DFT results

OFR2 predicts that a ruthenium-on-cobalt substitution (Ru_Co) in L21 Co2FeSi (1 out of 16) (remark: doubtful: it includes the strain energy of another functional's geometry) has a substitution energy of 0.27 eV.

r²SCAN predicts that a sheet of HfSeHBr (remark: doubtful) has an electron affinity of 3.88 eV.

r²SCAN+D3(BJ)+SOC gives intermetallic Sc3HfAl8 (space group Cm) a density of states within about 0.4 eV of the Fermi level of 0.443 states/eV per atom.

PET-OMAD-S (machine-learned potential) gives the (100) surface of In2Ga2S3Se3 (space group C2) (14.3 Å film) a surface energy of 0.30 J/m².

LDA gives a neutral silicon monovacancy (V_Si) (site 3 of 7) in Sn5Si7 (tin silicide) (space group Pmm2) (calculated in a cell of 24 atoms) a net spin moment of the cell of 0.000 μB and a largest spin moment on one atom of 0.000 μB.

BEEF-vdW gives a neutral iridium monovacancy (V_Ir) (5-fold site) in intermetallic La2Ir3PtSn4 (space group P-4m2) (calculated in a cell of 30 atoms) a density of states within about 0.4 eV of the Fermi level of 0.686 states/eV per atom.

r²SCAN predicts that the (101) face of intermetallic Sc3Ir2Zn (space group P4/mmm) (t_film = 6.1 Å) has a calculated band gap of 0.00 eV.

PET-OMAD-S (machine-learned potential) predicts that the (010) face of Be2ZnSe3 (beryllium zinc selenide) (space group Cc) (t_film = 11.3 Å) has a surface energy of 0.50 J/m².

HSE06 gives a neutral native indium interstitial (In_i) in intermetallic Hf9TiIn2 (space group P4/mmm) (calculated in a cell of 24 atoms) a density of states within about 0.4 eV of the Fermi level of 0.674 states/eV per atom.

MACE-MPA-0 (machine-learned potential) gives a tantalum-on-zirconium substitution (Ta_Zr) (site 1 of 2) in HfZr4C5 (hafnium zirconium carbide) (space group C2/m) (1 out of 12) a substitution energy of 0.24 eV.

HSE12s gives AgSnBi (space group F-43m) a density of states within about 0.4 eV of the Fermi level of 0.314 states/eV per atom.

r²SCAN predicts that a neutral Ga vacancy in Zr3Ru4Ga (space group P4/mmm) (32-atom cell) (remark: doubtful: the result may have an error that comes from the set-up or the analysis) has a mean outward shift of the defect site's first shell of neighbours of -0.010 Å.

HSE06+D3 gives (pentafluorophenyl)silver(I) (space group Cmcm) a calculated widest gap near the Fermi level of 4.132 eV and a calculated gap between filled and empty levels of 4.132 eV.

r²SCAN predicts that HfZrTi2Pd4Cu4Al4 (space group I-42m) has a reflectance at 589 nm of 46.13 %, a refractive index at 589 nm of 2.922, an extinction coefficient at 589 nm of 2.513, a refractive index at 193 nm of 1.426 and an extinction coefficient at 193 nm of 2.541.

r²SCAN gives intermetallic BaYPt2 (space group P4/mmm) a lattice constant a of 3.603 Å, a lattice constant c of 7.515 Å, a density of 10.49 g/cm³, a mean distance to the nearest neighbour of 3.070 Å and a shortest distance between two atoms of 2.960 Å.

DSH gives an indium-on-tellurium substitution (In_Te) in SnTeS4 (space group Pmn21) (1 out of 4) (remark: doubtful) a calculated widest gap near the Fermi level of 0.721 eV, a net spin moment of the cell of 0.500 μB and a largest spin moment on one atom of 0.071 μB.

r²SCAN+SOC predicts that the (100) face of Gd2CoAl4Ge2 (gadolinium cobalt aluminum germanide) (space group I4/mmm) (t_film = 4.1 Å) has a net magnetic moment of 1.84 μB per atom.

MACE-MPA-0 (machine-learned potential) gives HfTiS4 (space group Imma) a shear modulus (Hill average) of 28.61 GPa, a Young's modulus (Hill average) of 71.96 GPa, a highest zone-centre vibration of the computed cell of 333.7 cm⁻¹, a Poisson's ratio (Hill average) of 0.258, a longitudinal speed of sound in a polycrystal of 4.403 km/s and a transverse speed of sound in a polycrystal of 2.516 km/s.

HSE06 gives intermetallic Ti8FeCo3In4 (space group P1) (remark: doubtful: it includes the strain energy of another functional's geometry) an energy of mixing from Ti2CoIn and Ti2FeIn in the C2/m structure of 9.160 meV/atom.

WC predicts that the (100) face of CdZn4Te5 (cadmium zinc telluride) (space group I-4) (t_film = 14.6 Å) (remark: doubtful: it includes the strain energy of another functional's geometry) has a surface energy of 0.66 J/m².

MACE-MPA-0 (machine-learned potential) gives intermetallic Mn2Ni10AlGa3 (space group Amm2) a formation energy of -0.27 eV per atom.

PET-OMat-S (machine-learned potential) gives intermetallic Cu4Ag4Al (space group Cm) a formation energy of 0.02 eV per atom.

r²SCAN gives a neutral Zn vacancy in ZnIn2GeO6 (space group C2/m) (40-atom cell) a mean outward shift of the defect site's first shell of neighbours of 0.058 Å and a largest shift of a host atom of 0.167 Å.

r²SCAN predicts that CoCu2In3 (space group C2/m) has a lattice constant a of 7.724 Å, a lattice constant b of 4.460 Å, a lattice constant c of 5.529 Å, a density of 9.250 g/cm³, a mean distance to the nearest neighbour of 2.698 Å and a mean distance from Co to its 8 nearest neighbours of 2.739 Å.

HISS gives Ti2VO6 (titanium vanadium oxide) (space group C222) a largest spin moment on one atom of 0.776 μB.

r²SCAN gives Hf substituting for Ti in TiNiAl5 (space group R3m) (1 in 4) a lattice constant a of 2.863 Å, a lattice constant c of 45.36 Å, a mean distance from the doped site to its 12 nearest neighbours of 2.870 Å and a change in volume per atom of 1.460 %.

r²SCAN gives MgMoN2 (magnesium molybdenum nitride) (space group P63/mmc) a calculated widest gap near the Fermi level of 0.845 eV and a calculated gap between filled and empty levels of 0.845 eV.

HSE06 predicts that the (110) face of HgPb2Br4 (mercury lead bromide) (space group C2/m) (t_film = 12.7 Å) has an electron affinity of 3.70 eV.

r²SCAN gives neutral antisite platinum on the rhodium sublattice (Pt_Rh) in intermetallic La3Rh2PtSn3 (space group P31m) (calculated in a cell of 27 atoms) a density of states within about 0.4 eV of the Fermi level of 0.450 states/eV per atom.

vdW-DF gives the (010) face of Sc2Fe2CSn2 (space group C2/m) (t_film = 5.1 Å) a density of states within about 0.2 eV of the Fermi level of 0.757 states/eV per atom, a spin polarisation near the Fermi level of -20.42 % and a largest spin moment on one atom of 1.830 μB.

PBEsol predicts that a neutral native barium interstitial (Ba_i) in BaFeO6I (space group P312) (calculated in a cell of 27 atoms) (remark: not the ground state) has a calculated widest gap near the Fermi level of 0.866 eV and a calculated gap between filled and empty levels of 0.000 eV.

BEEF-vdW gives an aluminum-on-nickel substitution (Al_Ni) in Mg3Ni4P4 (magnesium nickel phosphide) (space group C2/m) (1 out of 12) a density of states within about 0.4 eV of the Fermi level of 0.403 states/eV per atom.